When the aqueous oxidation of the Si-Si bond of Si(OH)3-SiH2PH2 (a cluster model of phosphorus-doped silicon) by HO2⁻ (3 further explicit waters, etchant at 1 mol/L, multistep oxidation) is calculated with DLPNO-CCSD(T)/CBS//B3LYP-D4 plus ωB97M-V/SMD solvation (remark: this method missed its lab check; the change with temperature is unreliable), the decadic logarithm of the Eyring–Polanyi rate per bond in s⁻¹ at 80 °C with etchant at 1 mol dm⁻³ is 6.7.